First-principles data

| crystal | case | method | remark | lowest-formation-energy charge state with the Fermi level at the valence band edge of 4H-SiC [e] | stable charge state at the CBM of 4H-SiC [e] |
|---|---|---|---|---|---|
| a Si vacancy with 3 N in place of 3 C beside it near the interface of nitrided SiO2 on the polar faces of 4H-SiC | 3.2 Å into the 4H-SiC from interface 1, the Si face, (0001), of 4H-SiC against nitrided SiO2 | r²SCAN | one site in one model; shallow levels aren't counted | 1 | -1 |